Calculated properties

r²SCAN+SOC gives Nb substituting for Ti in Ti2In5 (space group P4/mbm) (1 in 8) a density of states within about 0.4 eV of the Fermi level of 0.580 states/eV per atom.
HSE gives orthorhombic CoNiInSb (space group Pmma) a density of states within about 0.4 eV of the Fermi level of 0.334 states/eV per atom, a spin polarisation near the Fermi level of 0.52 % and a largest spin moment on one atom of 1.598 μB.